Calculated properties

Sc2PtPd intermetallic (P4/mmm, #123); HSE12s; atomic volume 18 Å³/atom
TiPt5 intermetallic (Cmmm, #65); DFT (LDA); density of states within about 0.2 eV of the Fermi energy 0.832 states/eV per atom
MgSbSe2I (C2/m, #12); DFT (LDA); atomic volume 26 Å³/atom
KHO (P21, #4); DFT-PBEsol; average high-frequency dielectric constant 2.565; orientationally averaged refractive index in the long-wavelength limit 1.602; vs experimental value: KHO (P21/m): refractive index = 1.492 (at 589 nm, middle principal value)
tungsten aluminum carbide W2AlC (P63/mmc, #194), -0.75% isotropic strain within the (10-10) plane; r2SCAN+D3(BJ); density of states within about 0.2 eV of the Fermi energy 0.639 states/eV per atom; E_strain 1.850 meV per atom; average in-plane stress (tensile positive) -2.915 GPa
GaB4As2P2Sb (P1, #1); DFT-r2SCAN; orientationally averaged effective hole mass (harmonic average) 0.243 m_0; maximum zone-centre vibrational frequency of the computational cell 714.3 cm⁻¹; ΔH_mix relative to GaB4P4Sb (I-4) and GaB4As4Sb (I-4) 2.754 meV per atom
sodium indium scandium sulfide Na2InScS4 (P-3m1, #164); DFT-r2SCAN; frequency of the lowest Γ-point optical mode (negative values denote imaginary frequencies) 40.49 cm⁻¹; average high-frequency dielectric constant 5.359; orientationally averaged refractive index in the long-wavelength limit 2.315; optical birefringence (extraordinary minus ordinary) -0.344
Rb2ScInBr6 (R-3); r2SCAN+D3(BJ)-ATM+SOC; atomic volume 36 Å³/atom
rubidium tantalum fluoride Rb2TaF4 (Fmmm, #69); DFT-HSE06; density of states within about 0.4 eV of the Fermi energy 0.335 states/eV per atom
AgMgBi intermetallic (C2/m, #12); DFT-HSE06 (remark: doubtful: it includes the strain energy of another functional's geometry); E_f -0.1 eV atom⁻¹
Sc2HfO5 (C2/c); r2SCAN+D3(BJ)-ATM (remark: doubtful); m_e* 1.78 m_0
MnZn12 intermetallic (Im-3, #204); SevenNet-l3i5 (machine-learned potential); K_0 68 GPa
Mg2GeO4 (Fd-3m); DFT-r2SCAN; a-axis length 8.248 Å; D_calc 4.386 g/cm3; mean nearest-neighbour (NN) spacing 1.863 Å; mean interatomic distance between magnesium and its 6 nearest neighbouring atoms 2.064 Å; vs experimental value: a = 8.255 Å (spinel, high-pressure phase), density = 4.389 g/cm³ (spinel, single crystal, 298 K)
beryllium gallium aluminum selenide BeGaAlSe4 (I-4, #82), -0.8% isotropic strain within the (001) plane; DFT-r2SCAN; atomic volume 22 Å³/atom
CaCu2SiS4 (I-42m, #121); DFT (LDA); C13 71.16 GPa; C33 60.20 GPa; C44 23.37 GPa; VRH Poisson's ratio 0.398; longitudinal acoustic velocity (polycrystalline average) 5.016 km s⁻¹; isotropic aggregate V_S 2.061 km s⁻¹
potassium gold sulfide KAuS2 (Pmmm, #47); DFT-r2SCAN (remark: without LO-TO splitting); ω_max(Γ) 343 cm⁻¹